OH-terminated amorphous SiO2 (4.1 OH nm⁻²), reaction C5H13O2Si* + H2O → C5H14O3Si + H* at a full inhibitor layer of trimethoxy(propyl)silane (bound by Si(nPr)(OMe)3 + H* → SiC5H13O2* + CH4O; 2.8 per nm²), 1.45 nm² surface unit cell, gas-phase pressure of 10 Pa | transition-state theory on rev-vdW-DF2//r2SCAN+rVV10 (remark: r2SCAN+rVV10 missed its lab check on layers' densities and losses; one patch of a glass that a learned potential made; the loss may only thin the layer; the slab has a lower form) | log10 of the net rate per site in s⁻¹, ignoring competing reactions (150 °C): -11.0 | log10 of the net rate per site in s⁻¹, ignoring competing reactions (250 °C): -8.9 | log10 of the net rate per site in s⁻¹, ignoring competing reactions (350 °C): -7.5 | log10 of the net rate per site in s⁻¹, ignoring competing reactions (450 °C): -6.4